| Crystal | Symmetry | Method | Result |
|---|---|---|---|
| KLaSn2O6 | P4/mmm | MACE-MPA-0 (machine-learned potential) | GH 81.98 GPa; Young's modulus (Voigt–Reuss–Hill average) 207.5 GPa; elastic stiffness coefficient c11 268.6 GPa; elastic stiffness coefficient c12 74.07 GPa; elastic stiffness coefficient c13 90.92 GPa; elastic stiffness coefficient c33 279.7 GPa |
| ordered Hg0.5Zn0.5Se0.5Te0.5 | R3m | SevenNet-0 (machine-learned potential) | GH 12.78 GPa; Young's modulus (Voigt–Reuss–Hill average) 34.87 GPa; elastic stiffness coefficient c11 61.08 GPa; elastic stiffness coefficient c12 33.68 GPa; elastic stiffness coefficient c13 31.09 GPa; elastic stiffness coefficient c33 71.26 GPa |
| cristobalite-type BPO4 | I-4 | r2SCAN meta-GGA | GH 65.58 GPa; Young's modulus (Voigt–Reuss–Hill average) 146.6 GPa; elastic stiffness coefficient c11 159.1 GPa; elastic stiffness coefficient c12 -39.55 GPa; elastic stiffness coefficient c13 50.36 GPa |
| KYS2 | R-3m | GGA-PBE | GH 27.87 GPa; Young's modulus (Voigt–Reuss–Hill average) 68.87 GPa; elastic stiffness coefficient c11 90.72 GPa; elastic stiffness coefficient c12 24.37 GPa; elastic stiffness coefficient c13 22.56 GPa |
| ordered ScTa0.5Nb0.5O4 | P2 | MACE-MPA-0 (machine-learned potential) | GH 65.41 GPa; Young's modulus (Voigt–Reuss–Hill average) 173.0 GPa |
| H2CdO2 | P-3m1 | vdW-DF-C09 | GH 27.81 GPa; Young's modulus (Voigt–Reuss–Hill average) 72.56 GPa; elastic stiffness coefficient c11 126.7 GPa; elastic stiffness coefficient c12 67.26 GPa; elastic stiffness coefficient c13 34.02 GPa |
| YGaAl2O6 | Cm | MACE-MPA-0 (machine-learned potential) | GH 32.39 GPa; Young's modulus (Voigt–Reuss–Hill average) 90.36 GPa; isotropic Poisson ratio (VRH) 0.395; polycrystalline longitudinal elastic wave velocity vl 6.504 km/s; transverse wave speed cT in a polycrystalline solid 2.709 km/s; Debye temperature ΘD from the average sound velocity 402.9 K |
| Ni2SbBr | P-4m2 | PET-OMat-S (machine-learned potential) | GH 13.22 GPa; Young's modulus (Voigt–Reuss–Hill average) 36.65 GPa; elastic stiffness coefficient c11 73.04 GPa; elastic stiffness coefficient c12 21.68 GPa; elastic stiffness coefficient c13 50.52 GPa; elastic stiffness coefficient c33 148.4 GPa |